Q: What does r2SCAN molecular dynamics give for one impact of a neutral 5 eV Ar atom on graphite(0001) slab (configuration of maximum force on the projectile, approach at 45° from perpendicular, extrapolated incoming path passing two first-layer C atoms at 2.00 and 1.01 Å, target temperature 0 K) (remark: one trajectory, not a mean)?
A: The instantaneous force on the projectile is 5.7 eV/Å, the projectile–C nearest-neighbor distance is 2.43 Å and the projectile depth coordinate measured from the host's highest atom (positive into the solid) is -2.03 Å.

Task: estimate the r2SCAN molecular dynamics result for one impact of a neutral 25 eV F atom on bare Mo(110) surface (incidence: normal, aim offset: 0.1 Å from the highest Mo, impact parameters: 0.10 Å (Mo, top) and 1.47 Å (Mo, 2.1 Å below top), slab: 0 K, frame: max. force on projectile) (remark: one trajectory, not a mean).
Answer: instantaneous force on the projectile 122.3 eV/Å, projectile–Mo nearest-neighbor distance 1.16 Å, projectile depth coordinate measured from the host's highest atom (positive into the solid) -1.14 Å and projectile kinetic energy 1.92 eV

Q: What does r2SCAN molecular dynamics give for one impact of a neutral 5 eV H atom on bare silicon (100) with p(2×2) dimer buckling (incident along the normal, on a line that passes 1.79 Å from Si at the top and 0.84 Å from Si 1.4 Å below the top, slab at 0 K, at the moment of the greatest force on the projectile) (remark: one trajectory, not a mean)?
A: The instantaneous force on the projectile is 25.9 eV/Å and the projectile–Si nearest-neighbor distance is 1.02 Å.

Q: What does r2SCAN molecular dynamics give for one impact of a neutral 50 eV Ar atom on HfO2(-111) (monoclinic, clean surface) (incident along the normal, aimed at a point 0.1 Å from the highest atom, which is O, on a line that passes 0.10 Å from O at the top and 1.82 Å from Hf 0.9 Å below the top, slab at 0 K, at the moment of the greatest force on the projectile) (remark: one trajectory, not a mean)?
A: The instantaneous force on the projectile is 34.6 eV/Å, the projectile–O nearest-neighbor distance is 1.35 Å, the projectile depth coordinate measured from the host's highest atom (positive into the solid) is -0.65 Å and the projectile kinetic energy is 14.00 eV.

Task: estimate the r2SCAN molecular dynamics result for one impact of a neutral 25 eV Ar atom on bare W(110) (incident along the normal, on a line that passes 1.57 Å from W at the top and 1.69 Å from W at the top, slab at 0 K, at the moment of the greatest force on the projectile) (remark: one trajectory, not a mean).
Answer: instantaneous force on the projectile 25.7 eV/Å, projectile–W nearest-neighbor distance 1.80 Å, projectile depth coordinate measured from the host's highest atom (positive into the solid) -0.75 Å and projectile kinetic energy 8.43 eV

Q: What does r2SCAN molecular dynamics give for one impact of a neutral 6.8 eV Xe atom on bare Pt(111) surface (configuration of maximum force on the projectile, approach at 30° from perpendicular, extrapolated incoming path passing two first-layer Pt atoms at 1.91 and 0.58 Å, target temperature 0 K) (remark: one trajectory, not a mean)?
A: The instantaneous force on the projectile is 11.4 eV/Å, the projectile–Pt nearest-neighbor distance is 2.17 Å, the projectile depth coordinate measured from the host's highest atom (positive into the solid) is -1.66 Å and the projectile kinetic energy is 1.50 eV.

Q: What does r2SCAN molecular dynamics give for one impact of a neutral 15 eV Ar atom on bare Cu(111) (incident along the normal, aimed at a point 0.1 Å from the highest Cu atom, on a line that passes 0.10 Å from Cu at the top and 1.36 Å from Cu 2.1 Å below the top, slab at 0 K, at the moment of the greatest force on the projectile) (remark: one trajectory, not a mean)?
A: The instantaneous force on the projectile is 40.7 eV/Å, the projectile–Cu nearest-neighbor distance is 1.50 Å, the projectile depth coordinate measured from the host's highest atom (positive into the solid) is -1.37 Å and the projectile kinetic energy is 1.26 eV.

Q: What does r2SCAN molecular dynamics give for one impact of a neutral 25 eV Ar atom on amorphous SiO2 with 4.1 Si-CH3 per nm² (incident along the normal, aimed at a point 0.1 Å from the highest Si atom, on a line that passes 1.28 Å from H 1.7 Å above the top and 1.40 Å from C 0.8 Å above the top, slab at 0 K, at the moment of the greatest force on the projectile) (remark: one trajectory, not a mean; a learned potential made the glass)?
A: The instantaneous force on the projectile is 32.2 eV/Å, the projectile–Si nearest-neighbor distance is 1.62 Å and the projectile depth coordinate measured from the host's highest atom (positive into the solid) is -0.98 Å.